Calculated properties

Calculations on gaseous SeMe(NCO)⁻ (doublet, anion of: (isocyanato)(methyl)selenium) with ωB97X-D3(BJ) yield a Se–C interatomic distance (central atom to ligand) of 1.939 Å, a distance between the selenium and nitrogen atoms of 2.607 Å and an angle subtended at Se by C and N of 80 °.
With r²SCAN+rVV10, we obtain for a top Al atom (originally bonded to 3 O) carrying 3 CH3COO (the surface has 3 H on its O atoms) on bare (0001) face of alpha-phase Al₂O₃ (1.37 nm² cell) (remark: a state may be metastable) a Bader net atomic charge (NAC) of Al of 2.61 e, a Σq_Bader over the ligands of -2.64 e, an outward atomic displacement of Al of 1.15 Å, a smallest bond length linking the aluminum atom to the surface of 1.89 Å and a remaining surface coordination of the Al atom, ligands excluded of 3.
With scalar-relativistic Hartree-Fock, we obtain for a two-atom system of uncharged Cr and Ag in free space (lowest electronic state found, relative to the separate atoms) (remark: not checked against measurements) an energy relative to the separated atoms at R = 2 Å of 2.578 eV, an energy relative to the separated atoms at R = 2.2 Å of 0.965 eV and an energy relative to the separated atoms at R = 2.4 Å of 0.218 eV.
With r²SCAN ΔSCF on r²SCAN+rVV10 geometries, we obtain for an O atom (in C5H8O2; bonded to H and C; donating an H bond to O) of reacted acetylacetone (enol) (turned into C6H11O2 (with CH3 from the slab, on Si)) on α-cristobalite SiO₂(101) slab terminated by 2.4 Me3SiO and 2.4 OH groups per nm² of surface (coverage 0.61 per nm²) (remark: not checked against measurements; one of several forms of this termination; other products may be lower) a core-level O 1s binding-energy shift (relative to O bonded to H and C in gaseous Hacac) of -1.44 eV, an initial-state part of the O 1s shift (relative to O bonded to H and C in gaseous Hacac) of -0.67 eV and a final-state (screening) part of the O 1s shift (relative to O bonded to H and C in gaseous Hacac) of -0.77 eV.
With ωB97M-V/SMD//B3LYP-D4 with no outer waters, we obtain for the aqueous conversion of [CaCl(OH)(H2O)5] (distorted pentagonal bipyramidal, singlet) to [CaCl(OH)(H2O)4] (octahedral, singlet) (balanced by liquid water) (remark: not checked against measurements) a standard Gibbs energy change (ΔG°, 25 °C) of -12.1 kJ/mol.
With DFT-HSE06, we obtain for an In-for-Y substitution in Y₃Al₅O₁₂ garnet (remark: this charge state isn't settled) a nearest-neighbor In-O distance (charge state +2) of 2.19 Å, a magnitude of the In displacement from its lattice site for defect charge +2 of 0.33 Å, a nearest-neighbor In-O distance (charge state 0) of 2.24 Å, a magnitude of the In displacement from its lattice site for defect charge 0 of 0.00 Å, a nearest-neighbor In-O distance (charge state -2) of 2.55 Å and a magnitude of the In displacement from its lattice site for defect charge -2 of 0.00 Å.
Calculations on As_S point defect in suspended monolayer 1T-PtS₂ with DFT-HSE06 (remark: such sites, shapes and spins missed their lab check) yield an overall spin moment when the charge is -1 of 0.0 Bohr magnetons, an As–Pt bond length to the nearest neighbor (q = -1) of 2.47 Å and a Bader (QTAIM) charge of the As atom, q = -1 of 0.41 e.
With r²SCAN-D4//ωB97X-D3(BJ), we obtain for gaseous ZrI (name: zirconium monoiodide) (remark: not checked against measurements; a ground state's spin is unsure) an IE_ad of 6.55 eV and an electron affinity (adiabatic) of 1.00 eV.